r²SCAN run on MoCa2O5 (No. 5), (111) surface plane finished: E_surf = 0.77 J/m2
r2SCAN+rVV10 run on InGeTe2 (No. 14), (101) surface plane finished: E_surf = 0.25 J/m2
r2SCAN+rVV10 run on AuK2AsS4 (No. 11), (10-1) surface plane finished: E_surf = 0.24 J/m2
r²SCAN run on NbHfO3N (No. 4), (111) surface plane finished: E_surf = 1.41 J/m2
r²SCAN run on Tm6Ca2CP6 (No. 225), (100) surface plane finished: E_surf = 0.73 J/m2
r2SCAN+rVV10 run on Sn2AgSbTe2Se2 (No. 65), (100) surface plane finished: E_surf = 0.32 J/m2
r2SCAN+rVV10 run on trifluorosulfonium tetrafluoroborate ((SF3)(BF4)) (No. 160), (11-23) surface plane finished: E_surf = 0.18 J/m2
r²SCAN run on ScCuTe2 (No. 156), (01-12) surface plane finished: E_surf = 0.30 J/m2